Simulation summary

Compound & Case & Theory & Remark & Result \\
\hline
clean α-Al2O3(0001) & intact adsorbed SiH(NMe2)3, adsorbate coverage of 0.73 per nm² & r2SCAN on r2SCAN+rVV10 geometries & - & shift of the vacuum level by the adsorbate (relative to the adsorbate-free surface) -1.24 eV \\
gas-phase dissociation Co(OMe) → Co + OCH3 & - & PBE0-D3(BJ)//ωB97X-D3(BJ) & not checked against measurements; a ground state's spin is unsure & bond dissociation energy at 0 K 2.79 eV \\